## monoclinic CdPb2O2ICl (#8)
r²SCAN+rVV10 shifted to the HSE06 gap results
direct optical absorption onset E_onset at 1 μm⁻¹: 3.20 eV
theoretical E_onset − Eg: 0.25 eV
direct optical absorption onset E_onset at 10 μm⁻¹: 4.00 eV
α at 589 nm (direct transitions only): 0.00 per μm
η_max of an ideal 0.5 μm thick solar cell (direct transitions only): 2.3 %

## monoclinic AcO2H2I (#11)
r²SCAN shifted to the HSE06 gap + SOC results
direct optical absorption onset E_onset at 1 μm⁻¹: 4.92 eV
theoretical E_onset − Eg: 0.48 eV
direct optical absorption onset E_onset at 10 μm⁻¹: 5.64 eV
α at 589 nm (direct transitions only): 0.00 per μm
η_max of an ideal 0.5 μm thick solar cell (direct transitions only): 0.0 %

## CsCu3Zn2V2O10Cl (C2)
r²SCAN shifted to the HSE06 gap results
direct optical absorption onset E_onset at 1 μm⁻¹: 3.37 eV
theoretical E_onset − Eg: 0.17 eV
direct optical absorption onset E_onset at 10 μm⁻¹: 3.40 eV
α at 589 nm (direct transitions only): 0.00 per μm
η_max of an ideal 0.5 μm thick solar cell (direct transitions only): 1.7 %

## trigonal PuYCaO6 (#163)
r²SCAN shifted to the HSE06 gap results
direct optical absorption onset E_onset at 1 μm⁻¹: 3.27 eV
theoretical E_onset − Eg: 0.09 eV
direct optical absorption onset E_onset at 10 μm⁻¹: 3.57 eV
α at 589 nm (direct transitions only): 0.00 per μm
η_max of an ideal 0.5 μm thick solar cell (direct transitions only): 2.3 %